DFT results

Ca2Au17 (R-3m)
functional: DFT (r2SCAN)
colour CIELAB (L*): 81
colour CIELAB (a*): 9
colour CIELAB (b*): 14
colour CIELAB (C*): 16

C22H18CuEr2N2O18 (P-1)
functional: r²SCAN+rVV10
Curie Weiss temperature without 4f moments: -0.29 K

CuMg14CoO16 (Pmmm)
functional: r²SCAN+U
energy above hull: 17 meV/atom
density: 4.00 g/cm³

ZrTiAsP (P6_3mc)
functional: DFT (r2SCAN)
shear modulus: 86.8 GPa
Young's modulus: 215 GPa
Poisson ratio: 0.24
density: 5.70 g/cm³
hydrostatic bulk modulus: 135 GPa
universal anisotropy index: 0.49

SrMo2O2(P2O7)2 (P2_1/c)
functional: r²SCAN+U shifted to the HSE06 gap
refractive index at 589 nm (at 20° from c): 1.80
refractive index at 589 nm (along b): 1.85
refractive index at 589 nm (at 20° from a): 1.95

Pt2ZrSi (Cmcm)
functional: DFT (r2SCAN)
permittivity at 633 nm (ε1): 15
permittivity at 633 nm (ε2): 24

Ca5Ti2N6 (P-1)
functional: DFT (r2SCAN)
calculated least direct gap: 2.48 eV

HfPd2Pt (I4/mmm)
functional: DFT (r2SCAN)
energy of formation: -0.91 eV/atom

Rb2HgCdCl6 (I4/m)
functional: r²SCAN+rVV10
electron mass (in the ab plane): 0.37 m_e
electron mass (along c): 0.33 m_e

Y4Sb2TeSe (P2/m)
functional: r²SCAN+rVV10
reflectance (450 nm): 32 %
reflectance (550 nm): 29 %
reflectance (633 nm): 24 %
reflectance (650 nm): 23 %

ZrIrGe (P-62m)
functional: DFT (r2SCAN)
states at Fermi level with spin-orbit coupling: 0.54 per eV per atom

Ca6As2PBr3 (C2/m)
functional: r²SCAN+rVV10
field gradient Vzz (As): 3.80 ×10²¹ V/m²
field gradient's asymmetry (As): 0.00
quadrupole coupling size (As): 28.6 MHz
highest NQR line (As): 14.3 MHz
field gradient Vzz (P): 1.60 ×10²¹ V/m²
field gradient's asymmetry (P): 0.00